Simulation summary

## Cs3Ca2I7 (I4/mmm)
r2SCAN+rVV10 results
volume per atom: 47.9 Å3/atom

## strontium plumbate (SrPbO₃) (R-3, rhombohedral)
r²SCAN results
CBM effective mass: 0.40 m0